Simulation summary

Crystal & Case & Method & Remark & Result \\
\hline
Bi impurity at the Sigma 11 (332) symmetric tilt boundary about [1$\bar{1}$0] in fcc Cu & A = 1.20 nm² per solute & r2SCAN & only its sign was checked against measurements & Rice-Wang change in the work of separation per solute atom (negative if embrittling) (solute at its most stable site on either fracture surface) -2.06 eV; change in the work of separation per area (solute at its most stable site on either fracture surface) -0.28 J/m² \\
C54 TiSi$_{2}$ with Sn substituted on Ti sites at the (131) twin boundary & area per solute 0.73 nm², axis convention a < b < c & r2SCAN & not checked against measurements; may depend strongly on the coverage & Rice-Wang change in the work of separation per solute atom (negative if embrittling) (solute left where the cleavage finds it) -1.68 eV; change in the work of separation per area (solute left where the cleavage finds it) -0.37 J/m²; free-surface segregation energy from a substitutional site in bulk TiSi2 (negative if bound) (solute left where the cleavage finds it) -2.16 eV \\
Y impurity at the bcc-Mo Σ19(116)[1$\bar{1}$0] STGB & A = 0.61 nm² per solute & RPBE & only its sign in r2SCAN was checked against measurements & Rice-Wang change in the work of separation per solute atom (negative if embrittling) (solute at its most stable site on either fracture surface) -0.74 eV \\
N interstitial at the coincidence-lattice interface between Si-terminated CoSi$_{2}$(111) and Ru(0001) & 0.86 nm² of interface per solute atom, supercell with 7:13 surface cells, rotation angle 5.2°, in-plane strains in Ru of 2% and 2% & PBEsol & the same calculation in r2SCAN missed its lab check; an idealized interface, with no sites tried inside the Ru; the conductor would break within itself first & Rice-Wang change in the work of separation per solute atom (negative if embrittling) (solute on the CoSi2 fracture surface) -0.68 eV \\
Cr at the coincidence interface of Cu(111) with Ta-terminated WC-type TaN(0001) & one solute atom per 0.66 nm², matched at 4:3 surface cells, rotated by 30°, TaN strained by -0.6% and -0.6% & r2SCAN & this method missed its lab check; an idealized interface, with no sites tried inside the TaN; the host has moments that may be an artifact; the conductor would break within itself first & Rice-Wang change in the work of separation per solute atom (negative if embrittling) (solute on the Cu fracture surface) 0.03 eV; change in the work of separation per area (solute on the Cu fracture surface) 0.01 J/m² \\
Σ3 (111)[1$\bar{1}$0] symmetric tilt CSL boundary in CsCl-type RhAl with Rh substituted by Nb & A = 0.61 nm² per solute & PBEsol & not checked against measurements; the fracture surfaces are metastable & Rice-Wang change in the work of separation per solute atom (negative if embrittling) (solute at its most stable site on either fracture surface) -0.20 eV \\
Ag solute atom in the [001]-tilt Σ5 (210) symmetric grain boundary of bcc W & A = 0.90 nm² per solute & RPBE & only its sign in r2SCAN was checked against measurements & Rice-Wang change in the work of separation per solute atom (negative if embrittling) (solute at its most stable site on either fracture surface) -2.05 eV \\